Y3Cu2 in Cmmm; r2SCAN+SOC; density of states N(E) averaged over approximately E_F ± 0.2 eV 0.864 states/eV per atom
PdTa₈ in I4/mmm, at 3 GPa; HSE06; density of states N(E) averaged over approximately E_F ± 0.2 eV 0.553 states/eV per atom
BeCdHP in P3m1; r2SCAN+D3(BJ); density of states N(E) averaged over approximately E_F ± 0.2 eV 0.134 states/eV per atom
Ta4CuNi2 in Cmmm; r2SCAN; density of states N(E) averaged over approximately E_F ± 0.2 eV 0.903 states/eV per atom
CuMoNi₂ in P4/mmm, on the lattice of MoPt2Cu; PBEsol; density of states N(E) averaged over approximately E_F ± 0.2 eV 0.800 states/eV per atom; direction-averaged ω_p 4.865 eV; basal-plane Drude plasma energy ħω_p 5.006 eV; Drude plasma energy ħω_p along the c axis 4.568 eV; (ρλ)_avg over directions 9.948 10⁻¹⁶ Ω m²; basal-plane ρλ 9.473 10⁻¹⁶ Ω m²
BaIrRhB2 in I-4m2; PBEsol; density of states N(E) averaged over approximately E_F ± 0.2 eV 0.242 states/eV per atom; shear modulus (VRH average) 60.70 GPa; VRH Young's modulus 152.2 GPa; stiffness matrix element C11 262.0 GPa; stiffness matrix element C12 100.1 GPa; stiffness matrix element C13 37.77 GPa
Hf₃N₂Zr in Amm2; r2SCAN; density of states N(E) averaged over approximately E_F ± 0.2 eV 0.390 states/eV per atom
Ta2AgAl in I4/mmm; SCAN; density of states N(E) averaged over approximately E_F ± 0.2 eV 0.571 states/eV per atom
AsGePSn in R3m, on the lattice of ZnGePAs; HSE06; density of states N(E) averaged over approximately E_F ± 0.2 eV 0.538 states/eV per atom; mean magnitude of the group velocity on the Fermi surface 7.593 10⁵ m/s
Rh₅W₃ in Amm2, at 4.5 GPa; optB88-vdW; density of states N(E) averaged over approximately E_F ± 0.2 eV 0.784 states/eV per atom
B2 RuV; HSE06; density of states N(E) averaged over approximately E_F ± 0.2 eV 1.192 states/eV per atom; mean magnitude of the group velocity on the Fermi surface 3.981 10⁵ m/s
Ge2SSe3 in Pm; rVV10; density of states N(E) averaged over approximately E_F ± 0.2 eV 0.352 states/eV per atom; shear modulus (VRH average) 15.66 GPa; VRH Young's modulus 41.15 GPa; Poisson's ratio (Hill) 0.314